Simulation summary

formula, symmetry, case, theory, remark, result
PtWNb6, "I4/mmm, no. 139", -, r2SCAN-L, -, density of states within about 0.2 eV of the Fermi level 0.774 states/eV per atom
Ni3Nb, "Pm-3m, no. 221", -, LDA+SOC, -, density of states within about 0.2 eV of the Fermi level 1.989 states/eV per atom; largest spin moment on one atom 0.000 μB
WAu5, Cmmm, -, OFR2, -, density of states within about 0.2 eV of the Fermi level 0.772 states/eV per atom
GaAgHf2, "Fm-3m, no. 225", -, rMS-RPBEl, -, density of states within about 0.2 eV of the Fermi level 0.406 states/eV per atom; mean Fermi velocity 2.502 10⁵ m/s
Zr2NbCN2, "Imm2, no. 44", lattice parameters set to HfZr2CN2 values, DFT-LDA, -, density of states within about 0.2 eV of the Fermi level 0.334 states/eV per atom
AgSbSn2, P4/mmm, -, SCAN+rVV10, -, density of states within about 0.2 eV of the Fermi level 0.518 states/eV per atom; mean Fermi velocity 9.343 10⁵ m/s
Al4CoIr2, "R-3m, no. 166", -, DFT (r2SCAN), -, density of states within about 0.2 eV of the Fermi level 0.517 states/eV per atom
NbCaBa2Se6, "C2/m, no. 12", -, DFT (r2SCAN), -, density of states within about 0.2 eV of the Fermi level 0.397 states/eV per atom
AuNi2Pt3, "P4/mmm, no. 123", at 2.5 GPa, hybrid DFT (HSE06), -, density of states within about 0.2 eV of the Fermi level 0.358 states/eV per atom; spin polarisation near the Fermi level -27.36 %; largest spin moment on one atom 1.315 μB
Al4InP2Sb3, "R3m, no. 160", lattice parameters set to InAl4P2As3 values, DFT (PBEsol), -, density of states within about 0.2 eV of the Fermi level 0.101 states/eV per atom
Ca3Pt4Zn, I4/mmm, -, DFT (PBEsol), -, density of states within about 0.2 eV of the Fermi level 0.302 states/eV per atom; shear modulus (Hill average) 28.57 GPa; Young's modulus (Hill average) 78.37 GPa; elastic constant C11 134.5 GPa; elastic constant C12 64.47 GPa; elastic constant C13 97.73 GPa
Ag4Nb, "I4/m, no. 87", -, WC, -, density of states within about 0.2 eV of the Fermi level 1.006 states/eV per atom
PtRhMo4Nb2, "Pmmm, no. 47", -, DFT (r2SCAN), -, density of states within about 0.2 eV of the Fermi level 1.238 states/eV per atom
Zr2HfSc, "P4/mmm, no. 123", -, mBEEF, -, density of states within about 0.2 eV of the Fermi level 1.423 states/eV per atom; mean Fermi velocity 3.238 10⁵ m/s
La2Cu, P-3m1, -, DFT (PBEsol), -, density of states within about 0.2 eV of the Fermi level 0.934 states/eV per atom; shear modulus (Hill average) 12.47 GPa; Young's modulus (Hill average) 33.11 GPa; elastic constant C11 49.86 GPa; elastic constant C12 19.44 GPa; elastic constant C13 21.78 GPa
ZnAgAu2, "P4/mmm, no. 123", at 6 GPa, BLYP, -, density of states within about 0.2 eV of the Fermi level 0.276 states/eV per atom; mean Fermi velocity 11.29 10⁵ m/s
V4N2AsSb, "P-6m2, no. 187", lattice parameters set to Ti4N2AsSb values, DFT (PBEsol), -, density of states within about 0.2 eV of the Fermi level 1.075 states/eV per atom
L12 PbPt3, -, -, r2SCAN+SOC, -, density of states within about 0.2 eV of the Fermi level 0.323 states/eV per atom
AlGa2AsSb2, "P3m1, no. 156", "+2.25% strain along [0001], no Poisson relaxation", DFT (r2SCAN), -, "density of states within about 0.2 eV of the Fermi level 0.020 states/eV per atom; energy relative to the unstrained cell 5.065 meV/atom; uniaxial stress, positive in tension 2.621 GPa"
CoCr2, "Fd-3m, no. 227", "(111)-plane biaxial strain: -1.5%, cell clamped out of plane", DFT (r2SCAN), "doubtful: the average over energy may be far from the value at the Fermi level itself, and can even change the other way", density of states within about 0.2 eV of the Fermi level 0.897 states/eV per atom
SnPdZr, "P6_3/mmc, no. 194", -, MS1, -, density of states within about 0.2 eV of the Fermi level 0.677 states/eV per atom; energy relative to the F-43m structure 152.3 meV/atom
ScLuLa6O2, "Fm-3m, no. 225", -1% biaxial strain parallel to (001), HISS+SOC, -, "density of states within about 0.2 eV of the Fermi level 0.649 states/eV per atom; energy relative to the unstrained cell 1.713 meV/atom; mean in-plane stress, positive in tension -0.990 GPa"
NbZrSi2, "P2_1/m, no. 11", -, DFT (PBEsol), -, density of states within about 0.2 eV of the Fermi level 0.470 states/eV per atom; shear modulus (Hill average) 101.8 GPa; Young's modulus (Hill average) 255.3 GPa; Poisson's ratio (Hill average) 0.254; longitudinal speed of sound in a polycrystal 7.069 km/s; transverse speed of sound in a polycrystal 4.061 km/s
GeTe3, "P4/mmm, no. 123", -, MS-PBEl, doubtful, density of states within about 0.2 eV of the Fermi level 0.395 states/eV per atom; mean Fermi velocity 11.02 10⁵ m/s